DFT results

LiDySe2 (R-3m) by optPBE-vdW => D(E) averaged from about 0.4 eV below to about 0.4 eV above EF 1.110 states/eV per atom, near-EF spin polarization -85.84 %, maximum site-projected spin moment 4.708 μB
Fe2PtPdNi2 (P4/mmm), (110) surface, 11.1 Å film by DFT-HSE06 => electron work function 4.55 eV
In2SeS (Pmn21) by mBEEF (remark: doubtful: it includes the strain energy of another functional's geometry) => formation enthalpy -0.55 eV atom⁻¹
Mn4RhCo3(100) surface (I4/mmm), 10.1 Å thin film by AM05 (remark: doubtful: it includes the strain energy of another functional's geometry) => surface energy per unit area 2.94 J m⁻²
CsNiC2N2Br (I4/mmm) by BEEF-vdW => maximum site-projected spin moment 1.499 μB
HfTiSi(101) surface (P4/nmm), 9.9 Å thin film by AM05 (remark: doubtful: it includes the strain energy of another functional's geometry) => surface energy per unit area 2.89 J m⁻²
TiFe4Au (F-43m) by DFT (LDA) (remark: doubtful) => D(E) averaged from about 0.4 eV below to about 0.4 eV above EF 1.098 states/eV per atom, near-EF spin polarization -24.18 %, maximum site-projected spin moment 1.855 μB
Ca3PtZn8 (R-3m), Cu_Zn defect (6-fold site), 1 out of 32 by vdW-DF-cx (remark: doubtful: it includes the strain energy of another functional's geometry) => substitution energy E_sub -0.03 eV
Sc2GeS (R-3m) by DFT (LDA) => D(E) averaged from about 0.4 eV below to about 0.4 eV above EF 0.321 states/eV per atom
NaFeO6I (P312) by PET-OMat-S (machine-learned potential) => elastic stiffness constant C11 111.3 GPa, elastic stiffness constant C12 113.6 GPa, elastic stiffness constant C13 20.21 GPa, elastic stiffness constant C33 52.49 GPa, elastic stiffness constant C44 9.22 GPa
InGaSb2 (P4/mmm) by DFT-r2SCAN => D(E) averaged from about 0.4 eV below to about 0.4 eV above EF 0.546 states/eV per atom, E_mix (ref. InSb and GaSb, both Fm-3m) 32.65 meV atom⁻¹
Ruddlesden-Popper Ba2SnO4, Hf_Sn defect, 1 out of 5 by DFT-HSE06 => calculated largest Eg near the Fermi energy 4.746 eV, calculated highest occupied to lowest unoccupied eigenvalue gap 4.746 eV
Hf2InN (R-3m), S_N defect, 1 out of 7 by rMS-RPBEl => D(E) averaged from about 0.4 eV below to about 0.4 eV above EF 0.385 states/eV per atom
In3Al3As4Sb2 (C222), neutral Sb vacancy, 24-atom cell, from the pure elements by DFT-r2SCAN (remark: doubtful: it includes the strain energy of another functional's geometry) => formation enthalpy 2.86 eV
YTi2Rh2 (I4/mmm) by PET-OMAD-S (machine-learned potential) => formation enthalpy -0.66 eV atom⁻¹
Zr2GaN (R3m), Va_N^× defect, 28 atoms per supercell, pure elements as reference by DFT-PBEsol => formation enthalpy 4.82 eV